Simulation summary

GaO (space group Pbca), temperature: 300 by DFT-r2SCAN -> largest eigenvalue of κ_lat (r2SCAN, phonon BTE, T = 300 K) 25.41 W/m-K, average lattice thermal conductivity κ_L at 300 K without isotope scattering (Boltzmann transport equation, r2SCAN) 23.72 W/m-K, r2SCAN BTE 4ph share of heat-carrying phonon scattering at T = 300 K 5.8 %, κ-weighted median phonon MFP (r2SCAN, BTE, 300 K) 147.3 nm, a-axis lattice thermal conductivity at 300 K (r2SCAN, phonon BTE) 24.30 W/m-K, lattice thermal conductivity along the b axis at 300 K (BTE, r2SCAN) 20.13 W/m-K
ZrHf3O8 (space group I-42m) by DFT-r2SCAN -> largest eigenvalue of κ_lat (r2SCAN, phonon BTE, T = 300 K) 3.27 W/m-K
In6Cu3TlSiTe13 (space group P1), temperature: 300 by DFT-r2SCAN -> largest eigenvalue of κ_lat (r2SCAN, phonon BTE, T = 300 K) 0.29 W/m-K, average lattice thermal conductivity κ_L at 300 K without isotope scattering (Boltzmann transport equation, r2SCAN) 0.27 W/m-K, r2SCAN BTE 4ph share of heat-carrying phonon scattering at T = 300 K 23.3 %, κ-weighted median phonon MFP (r2SCAN, BTE, 300 K) 7.9 nm, a-axis lattice thermal conductivity at 300 K (r2SCAN, phonon BTE) 0.29 W/m-K, lattice thermal conductivity along the b axis at 300 K (BTE, r2SCAN) 0.29 W/m-K
Pt5Pd3Se8 (space group Pm), temperature: 300, grain: 50 by DFT-r2SCAN -> largest eigenvalue of κ_lat (r2SCAN, phonon BTE, T = 300 K) 13.50 W/m-K, average lattice thermal conductivity κ_L at 300 K without isotope scattering (Boltzmann transport equation, r2SCAN) 12.13 W/m-K, r2SCAN BTE 4ph share of heat-carrying phonon scattering at T = 300 K 10.1 %, κ-weighted median phonon MFP (r2SCAN, BTE, 300 K) 157.1 nm, a-axis lattice thermal conductivity at 300 K (r2SCAN, phonon BTE) 13.41 W/m-K, lattice thermal conductivity along the b axis at 300 K (BTE, r2SCAN) 10.45 W/m-K
SnHfO4 (space group Cmmm), temperature: 300 by DFT-r2SCAN -> largest eigenvalue of κ_lat (r2SCAN, phonon BTE, T = 300 K) 46.45 W/m-K, average lattice thermal conductivity κ_L at 300 K without isotope scattering (Boltzmann transport equation, r2SCAN) 33.49 W/m-K, r2SCAN BTE 4ph share of heat-carrying phonon scattering at T = 300 K 3.8 %, κ-weighted median phonon MFP (r2SCAN, BTE, 300 K) 74.9 nm, a-axis lattice thermal conductivity at 300 K (r2SCAN, phonon BTE) 25.25 W/m-K, lattice thermal conductivity along the b axis at 300 K (BTE, r2SCAN) 26.90 W/m-K
ZnBa2As2 (space group Ibam), temperature: 300 by DFT-r2SCAN -> largest eigenvalue of κ_lat (r2SCAN, phonon BTE, T = 300 K) 1.71 W/m-K, average lattice thermal conductivity κ_L at 300 K without isotope scattering (Boltzmann transport equation, r2SCAN) 1.39 W/m-K, r2SCAN BTE 4ph share of heat-carrying phonon scattering at T = 300 K 5.9 %, κ-weighted median phonon MFP (r2SCAN, BTE, 300 K) 20.7 nm, a-axis lattice thermal conductivity at 300 K (r2SCAN, phonon BTE) 1.11 W/m-K, lattice thermal conductivity along the b axis at 300 K (BTE, r2SCAN) 1.35 W/m-K
Mg4V2O9 (space group P-3c1) by DFT-r2SCAN -> largest eigenvalue of κ_lat (r2SCAN, phonon BTE, T = 300 K) 5.12 W/m-K, κ_lat/α_linear (r2SCAN, 300 K) 0.47 MW/m
WSc6O12 (space group R-3), temperature: 300 by DFT-r2SCAN -> largest eigenvalue of κ_lat (r2SCAN, phonon BTE, T = 300 K) 7.37 W/m-K, average lattice thermal conductivity κ_L at 300 K without isotope scattering (Boltzmann transport equation, r2SCAN) 6.09 W/m-K, r2SCAN BTE 4ph share of heat-carrying phonon scattering at T = 300 K 8.0 %, κ-weighted median phonon MFP (r2SCAN, BTE, 300 K) 57.1 nm, a-axis lattice thermal conductivity at 300 K (r2SCAN, phonon BTE) 5.45 W/m-K, lattice thermal conductivity along the b axis at 300 K (BTE, r2SCAN) 5.45 W/m-K
IrPS (space group Pmn21), temperature: 300 by DFT-r2SCAN -> largest eigenvalue of κ_lat (r2SCAN, phonon BTE, T = 300 K) 71.10 W/m-K, average lattice thermal conductivity κ_L at 300 K without isotope scattering (Boltzmann transport equation, r2SCAN) 53.72 W/m-K, r2SCAN BTE 4ph share of heat-carrying phonon scattering at T = 300 K 1.9 %, κ-weighted median phonon MFP (r2SCAN, BTE, 300 K) 219.5 nm, a-axis lattice thermal conductivity at 300 K (r2SCAN, phonon BTE) 71.10 W/m-K, lattice thermal conductivity along the b axis at 300 K (BTE, r2SCAN) 42.11 W/m-K
BeMgSe2 (space group I-42d), temperature: 300 by r2SCAN+rVV10 -> largest eigenvalue of κ_lat (r2SCAN, phonon BTE, T = 300 K) 19.29 W/m-K, average lattice thermal conductivity κ_L at 300 K without isotope scattering (Boltzmann transport equation, r2SCAN) 20.34 W/m-K, r2SCAN BTE 4ph share of heat-carrying phonon scattering at T = 300 K 7.8 %, κ-weighted median phonon MFP (r2SCAN, BTE, 300 K) 108.1 nm, a-axis lattice thermal conductivity at 300 K (r2SCAN, phonon BTE) 19.29 W/m-K, lattice thermal conductivity along the b axis at 300 K (BTE, r2SCAN) 19.29 W/m-K
sulvanite-type copper vanadium telluride, temperature: 300 by DFT-r2SCAN -> largest eigenvalue of κ_lat (r2SCAN, phonon BTE, T = 300 K) 6.44 W/m-K, average lattice thermal conductivity κ_L at 300 K without isotope scattering (Boltzmann transport equation, r2SCAN) 6.58 W/m-K, r2SCAN BTE 4ph share of heat-carrying phonon scattering at T = 300 K 12.3 %, κ-weighted median phonon MFP (r2SCAN, BTE, 300 K) 102.3 nm, a-axis lattice thermal conductivity at 300 K (r2SCAN, phonon BTE) 6.44 W/m-K, lattice thermal conductivity along the b axis at 300 K (BTE, r2SCAN) 6.44 W/m-K
SnAgCu2P7 (space group P21/m), temperature: 300 by DFT-r2SCAN -> largest eigenvalue of κ_lat (r2SCAN, phonon BTE, T = 300 K) 3.49 W/m-K, average lattice thermal conductivity κ_L at 300 K without isotope scattering (Boltzmann transport equation, r2SCAN) 2.87 W/m-K, r2SCAN BTE 4ph share of heat-carrying phonon scattering at T = 300 K 12.0 %, κ-weighted median phonon MFP (r2SCAN, BTE, 300 K) 41.2 nm, a-axis lattice thermal conductivity at 300 K (r2SCAN, phonon BTE) 2.78 W/m-K, lattice thermal conductivity along the b axis at 300 K (BTE, r2SCAN) 2.54 W/m-K
zinc-blende silicon carbide, temperature: 300, grain: 20 by DFT-r2SCAN -> largest eigenvalue of κ_lat (r2SCAN, phonon BTE, T = 300 K) 491.65 W/m-K, average lattice thermal conductivity κ_L at 300 K without isotope scattering (Boltzmann transport equation, r2SCAN) 571.85 W/m-K, r2SCAN BTE 4ph share of heat-carrying phonon scattering at T = 300 K 1.0 %, κ-weighted median phonon MFP (r2SCAN, BTE, 300 K) 516.0 nm, a-axis lattice thermal conductivity at 300 K (r2SCAN, phonon BTE) 491.65 W/m-K, lattice thermal conductivity along the b axis at 300 K (BTE, r2SCAN) 491.65 W/m-K; vs expt.: thermal conductivity = 4.9 W/(cm K) (β)
Ga2InSe4 (space group Cc), temperature: 300 by r2SCAN+rVV10 -> largest eigenvalue of κ_lat (r2SCAN, phonon BTE, T = 300 K) 0.54 W/m-K, average lattice thermal conductivity κ_L at 300 K without isotope scattering (Boltzmann transport equation, r2SCAN) 0.48 W/m-K, r2SCAN BTE 4ph share of heat-carrying phonon scattering at T = 300 K 30.3 %, κ-weighted median phonon MFP (r2SCAN, BTE, 300 K) 10.6 nm, a-axis lattice thermal conductivity at 300 K (r2SCAN, phonon BTE) 0.47 W/m-K, lattice thermal conductivity along the b axis at 300 K (BTE, r2SCAN) 0.54 W/m-K
YScH2O2 (space group P-4m2), temperature: 300 by DFT-r2SCAN -> largest eigenvalue of κ_lat (r2SCAN, phonon BTE, T = 300 K) 11.82 W/m-K, average lattice thermal conductivity κ_L at 300 K without isotope scattering (Boltzmann transport equation, r2SCAN) 11.08 W/m-K, r2SCAN BTE 4ph share of heat-carrying phonon scattering at T = 300 K 4.8 %, κ-weighted median phonon MFP (r2SCAN, BTE, 300 K) 45.8 nm, a-axis lattice thermal conductivity at 300 K (r2SCAN, phonon BTE) 11.82 W/m-K, lattice thermal conductivity along the b axis at 300 K (BTE, r2SCAN) 11.82 W/m-K
WSc2O6 (space group P42/mnm) by DFT-r2SCAN -> largest eigenvalue of κ_lat (r2SCAN, phonon BTE, T = 300 K) 10.43 W/m-K, κ_lat/α_linear (r2SCAN, 300 K) 2.11 MW/m